DFT results

Crystal & Space group & System & Functional & Electron affinity [eV] & expt. \\
\hline
CsVO$_5$Se & P2$_1$ & (001) slab, terminated by O over Se and O, from the bulk band edges & DFT (r2SCAN) & 4.07 & - \\
Ba$_2$P$_2$TeO$_9$ & P-1 & (011) slab, terminated by O over O and Te, from the bulk band edges & DFT (r2SCAN) & 2.47 & - \\
SrRh2F11 & I4/mcm & (110) surface, ending in F (out of Rh2F4) over RhF4, from the bulk band edges & DFT (r2SCAN) & 7.33 & - \\
melilite CoSr$_2$Ge$_2$O$_7$ & - & (101) slab, terminated by O (out of GeO) over Sr, O, O, Ge (out of GeO) and O, from the bulk band edges & r2SCAN+U & 2.29 & - \\
tetragonal rutile tin(IV) oxide & - & (110) slab, terminated by O over Sn$_2$O$_2$, from the bulk band edges & hybrid DFT (HSE06) & 6.36 & SnO2 (P42/mnm): electron affinity = 4.8 eV \\
Mg2CdO3 & Cc & (010) surface, ending in MgCdO over O, from the bulk band edges & DFT (r2SCAN) & 3.69 & - \\
Mn3Nb(PO4)4 & P1 & (01-1) surface, ending in half a plane of O over Mn, from the bulk band edges & r2SCAN+U & 4.32 & - \\
Ag2HgGeTe3S & Cm & (010) surface, ending in Te over Ag, from the bulk band edges & hybrid DFT (HSE06) & 5.02 & - \\
Ba2HgS3 & Pnma & (001) surface, ending in Ba over S, from the bulk band edges & r2SCAN+rVV10 & 2.65 & - \\
C$_4$H$_{14}$MnN$_8$O$_6$ & P-1 & (121) slab, terminated by H over H, O, H and CHNO$_2$, from the bulk band edges & r2SCAN+rVV10 & 3.77 & - \\
CsSbSe2 & P21/c & (100) surface, ending in Sb over Se, from the bulk band edges & hybrid DFT (HSE06) & 2.98 & - \\
MgZn7O8 & P3m1 & (10-10) surface, ending in MgZnO2 over Zn2O2, from the bulk band edges & DFT (r2SCAN) & 4.11 & - \\